Pt2Ni4Al3Ge3 (#139) / SevenNet-l3i5 (machine-learned potential) (remark: doubtful: it relaxed to a cell whose proportions differ from the given one's by over 8%) / volume: 13 Å³/atom